transition-state theory on r2SCAN+rVV10 gives the reaction C2H5* → H* + C2H4(g) (β-hydride elimination; the group's β H atom goes to the Si atom that bore the alkyl) at the two atoms of one dimer (Si-C2H5 and Si-H) on otherwise H-terminated Si(001)-(2×1) (2.36 nm² surface cell) (remark: not checked against measurements) a log10 of the rate constant of crossing the barrier in s⁻¹ (400 °C) of -12.2, a log10 of the rate constant of crossing the barrier in s⁻¹ (600 °C) of -6.3, a log10 of the rate constant of crossing the barrier in s⁻¹ (800 °C) of -2.6 and a log10 of the rate constant of crossing the barrier in s⁻¹ (1000 °C) of 0.0. r2SCAN+rVV10 gives monoclinic (P21/c) ZrO2 with Al on 6.25% of the cation sites, compensating vacancies on 1.56% of the O sites and uncompensated vacancies on 1.56% of the O sites (stress-free, one quasi-random Zr30Al2O62 cell) a mean Bader charge of Al of 2.59 e, a mean Bader charge of Zr of 2.64 e and a mean Bader charge of O of -1.36 e. RPBE ΔSCF on r2SCAN+rVV10 geometries gives an N atom (in C6H6N; bonded to H and C, and to Ru of the surface) of the adsorbed product of the step aniline → NHPh* + H* (aniline dissociates at a bond to H) on pristine ruthenium (0001) substrate (0.99 nm⁻² coverage) (remark: its lab check passed, but had no case like this; the product may have lower forms) a core-level N 1s binding energy (from the Fermi level, calibrated to one measured line) of 397.47 eV. r2SCAN ΔSCF on r2SCAN+rVV10 geometries gives a C atom (in C6H6N; bonded to H and 2 C; one of 5 alike) of the adsorbed product of the step OH* + aniline → NHPh* + H2O on amorphous SiO2 surface at a coverage of 4.1 OH per nm² (0.69 nm⁻² coverage) (remark: its lab check passed, but had no case like this; one small patch, and a learned potential made the glass; the surface is metastable, as it has a lower form; the product may have lower forms) a core-level C 1s binding energy (from the vacuum level of the adsorbate-free surface, calibrated to one measured line) of 289.97 eV.